SCAN+rVV10 predicts that rhombohedral Cl6CoSn (R-3, #148) has a calculated VBM–CBM gap of 1.67 eV.